DFT-HSE06 run on w-Zn0.67Mg0.33O with 8.33% S on the anion sublattice, fully relaxed Zn32Mg16O44S4 supercell, one special quasi-random structure (remark: not checked against measurements) finished: basal-plane static dielectric constant at fixed strain = 7.38, κ33 (static, fixed strain) = 8.49